r2SCAN run on Ag at the Σ7 (0001) twist GB in hcp Ru, 1.33 nm² per solute atom (remark: this method missed its lab check) finished: min E_seg vs. substitutional solute in bulk Ru (E_seg < 0: segregation favored) = -0.76 eV
r2SCAN run on Zn-segregated Ru(0001)/TiN(001) coincidence interface, one solute per 1.01 nm² of interface, lattice-matched at 16:11 surface cells with a 4.3° twist, mismatch strain of 3.1% and -0.2% taken up by TiN (remark: not checked against measurements; an idealized interface, with no sites tried inside the TiN) finished: min E_seg vs. substitutional solute in bulk Ru (E_seg < 0: segregation favored) = -1.12 eV